First-principles data

Q: What does r²SCAN+rVV10 give for hydroxylated monoclinic HfO2(-111), with 2.3 terminal OH and 2.3 bridging OH per nm², after replacing 1.5 OH per nm² by Cl (1.31 nm² cell) (remark: from a provisional projection)?
A: The mean Cl-Hf ICOHP (added Cl bonded to 1 Hf) is -3.54 eV and the mean Cl-Hf bond order ICOBI (added Cl bonded to 1 Hf) is 0.54.